Within r2SCAN, monoclinic Cu2Sr3As4 [C2/m] is found to have a real part of the dielectric constant at a wavelength of 633 nm of 8.0 and an imaginary part of the dielectric function at 633 nm of 13. Within r2SCAN+rVV10, monoclinic CuGa2Se4O12 [P21/c] is found to have an energy above the ground-state hull of 0.0 meV/atom, a cohesive energy of the solid of 4.08 eV/atom and a mass density of 4.61 g/cm^3. BaZnIn2Al [I-4m2] was studied in r2SCAN, where its interband ε2 at 3 eV equals 16 and its interband ε2 at 5 eV equals 4.7. Within r2SCAN+U, trigonal PuInCdBr6 [P-31c] is found to have a net magnetization of 0.56 μB per atom. Within r2SCAN+rVV10, tetragonal CrCs4S4 [P42/nmc] is found to have a mean Bader charge on cesium atoms of 0.79 e, a mean Bader charge on chromium atoms of 1.38 e and a mean Bader charge on sulfur atoms of -1.14 e. orthorhombic ReSrKH9 [Pnma] was studied in r2SCAN, where its magnitude of CQ(Sr) equals 26.7 MHz, its highest Sr NQR frequency equals 4.42 MHz, its electric field gradient Vzz at Re equals 4.90 ×10²¹ V/m², its ηQ(Re) equals 0.83, its magnitude of CQ(Re) equals 230 MHz and its highest Re NQR frequency equals 62.5 MHz. C20H20AgF6N4P [I-4] was studied in r2SCAN+rVV10, where its electron band mass equals 4.10 m_e. tetragonal BiSnPd5 [P4/mmm] was studied in r2SCAN, where its volume-normalized absorption cross section of a small nanosphere in water (400–700 nm) equals 19 μm²/μm³ and its volume-normalized absorption cross section of a small nanosphere in water (700–1350 nm) equals 4.1 μm²/μm³. Within r2SCAN, trigonal WSc2Ba3O9 [P-3m1] is found to have a basal-plane hole effective mass of 1.8 m_e and a hole effective mass along c of 5.4 m_e. Within r2SCAN, MgPdPtZn [F-43m] is found to have a CIELAB lightness L* of 81, a CIELAB a* of 2, a colour coordinate b* of 6 and a C* (CIELAB color) of 6. Within r2SCAN, orthorhombic Ga9Ni2Ba3 [Immm] is found to have a mean Bader charge on barium atoms of 1.15 e, a mean Bader charge on nickel atoms of -0.43 e and a mean Bader charge on gallium atoms of -0.29 e. Pt5Zn [C2/m] was studied in r2SCAN, where its formation energy per atom equals -0.25 eV/atom. Within r2SCAN+rVV10, hexagonal EuBa2I6 [P-62m] is found to have a m*_DOS (electrons) of 0.32 m_e, a 300 K effective density of conduction-band states NC of 4.6e+18 cm^-3, a separation between the lowest conduction band and the next one of the same spin of 1.00 eV, an absolute energy difference between the majority- and minority-spin conduction band edges of 0.07 eV, a density of states effective mass of holes of 38 m_e and a NV (300 K) of 6e+21 cm^-3. Within r2SCAN, orthorhombic Pt3Ba2Si5 [Ibam] is found to have an unscreened plasma frequency of 3.04 eV, an rms band velocity at the Fermi level of 4.69 ×10⁵ m/s, a ρ0λ product of 27.3 ×10⁻¹⁶ Ω m², a lowest Drude plasma frequency of 2.56 eV, a maximum Drude plasma frequency of 3.29 eV and a figure of merit ρλ along the optimal transport axis of 23.1 ×10⁻¹⁶ Ω m². Within r2SCAN, Mn2Ni2IrPtAl2 [P-4m2] is found to have an interband ε2 at 0.5 eV of 50, an interband ε2 at 0.75 eV of 22, an interband ε2 at 1 eV of 12, an interband ε2 at 1.25 eV of 8.6, an interband ε2 at 1.5 eV of 11 and an interband ε2 at 2 eV of 15. Within r2SCAN, tetragonal InAg4Sr2Ge3 [P-4m2] is found to have a resistivity–mean free path product along the worst axis of 22.7 ×10⁻¹⁶ Ω m².